Formula & Space group & Case & Functional & Remark & ΔE$_{sub}$ [eV] \\
\hline
ordered Si$_{0.5}$Sn$_{0.5}$ & P3m1, #156 & point defect Pb$_{Sn}$ (next to 4 Sn), sublattice concentration 1/12 & DFT (PBEsol) & - & 0.5 \\
ordered HfS$_{0.5}$Se$_{0.5}$Te & P3m1, #156 & point defect Zr$_{Hf}$ (site 2 of 4), sublattice concentration 1/12 & DFT (PBE) & doubtful: it includes the strain energy of another functional's geometry & -0.1 \\
ordered Si$_{0.5}$Ge$_{0.25}$Sn$_{0.25}$ & R3m, #160 & point defect As$_{Sn}$, sublattice concentration 1/7 & LAK & doubtful & 0.2 \\
stannite SnZnCu$_{2}$Se$_{4}$ & - & point defect In$_{Sn}$, sublattice concentration 1/4 & PBE+D3 & doubtful: it includes the strain energy of another functional's geometry & -0.4 \\
ordered Ti$_{3}$In$_{0.5}$Al$_{0.5}$C & P4/mmm, #123 & point defect Zn$_{Al}$, sublattice concentration 1/4 & DFT (PBEsol) & - & 0.5 \\
PtHfSe$_{2}$Te$_{2}$ & P3m1, #156 & point defect Sb$_{Te}$ (next to 3 Pt), sublattice concentration 1/8 & PET-OMat-S (machine-learned potential) & doubtful: it includes the strain energy of another functional's geometry & 0.4 \\
ordered Sn$_{0.5}$Ge$_{0.5}$ & R-3m, #166 & point defect Ta$_{Sn}$, sublattice concentration 1/14 & DFT (PBE) & doubtful: it includes the strain energy of another functional's geometry & 3.0 \\
SrAl2Si2 & P-3m1 & Ga substituting for Al, 1 in 12 & r2SCAN meta-GGA & - & 0.2 \\
TiNbRu4Al2 & P4/mmm & Si substituting for Al (site 1 of 2), 1 in 8 & DFT (PBEsol) & - & -0.6 \\
Nb$_{3}$Ta$_{2}$HfN$_{6}$ & Pm, #6 & point defect Pb$_{Nb}$ (site 1 of 3), sublattice concentration 1/6 & r2SCAN meta-GGA & - & 6.1 \\
ordered Sn$_{0.125}$Ge$_{0.75}$Si$_{0.125}$ & P3m1, #156 & point defect P$_{Si}$, sublattice concentration 1/4 & rev-vdW-DF2 & doubtful: it includes the strain energy of another functional's geometry & 0.2 \\
TaMoS2Se2 & P3m1 & Sc substituting for Ta, 1 in 4 & DFT-LDA & doubtful: it includes the strain energy of another functional's geometry & -0.6 \\
CuNaSe & P4/nmm, #129 & point defect Co$_{Cu}$, sublattice concentration 1/8 & DFT (PBEsol) & - & 1.2 \\
beta-tin Si & - & point defect As$_{Si}$, sublattice concentration 1/32 & revTPSS & doubtful: it includes the strain energy of another functional's geometry & 0.3 \\
Al$_{4}$Ni$_{3}$Co & Im-3m, #229 & point defect Si$_{Al}$, sublattice concentration 1/16 & PET-OMat-S (machine-learned potential) & - & 0.3 \\
MoSiC$_{2}$ & P-4m2, #115 & point defect P$_{Mo}$, sublattice concentration 1/8 & DFT (PBE) & - & -0.7 \\
ordered Sn$_{0.1}$Si$_{0.4}$Ge$_{0.5}$ & I-4, #82 & point defect Al$_{Si}$, sublattice concentration 1/12 & SevenNet-l3i5 (machine-learned potential) & - & -0.1 \\
Ta3NbC3 & R3m & P substituting for C (site 2 of 3), 1 in 12 & MS2 & doubtful: it includes the strain energy of another functional's geometry & 2.1 \\
WMo3S8 & P-6m2 & Nb substituting for W, 1 in 4 & PBE+D3(BJ) & - & -0.6 \\
NbSnS$_{4}$ & P3m1, #156 & point defect In$_{Nb}$, sublattice concentration 1/4 & r2SCAN meta-GGA & doubtful: it includes the strain energy of another functional's geometry & 1.8 \\
In3Al4P3As4 & R3m & Ge substituting for P (site 3 of 3), 1 in 12 & DFT (PBEsol) & doubtful & 1.5 \\
w-BAs & - & point defect Se$_{As}$, -2% (0001) epitaxial strain, dopant fraction 1/18 & DFT (PBE) & - & 2.0 \\
BiNb$_{6}$Sb & Pm-3, #200 & point defect Sn$_{Sb}$, sublattice concentration 1/4 & r2SCAN meta-GGA & - & 0.5 \\
ordered Cd$_{0.5}$Hg$_{0.5}$S$_{0.5}$Te$_{0.5}$ & P2, #3 & point defect P$_{Te}$ (next to 2 Cd and 2 Hg), sublattice concentration 1/6 & MACE-MPA-0 (machine-learned potential) & - & 1.0 \\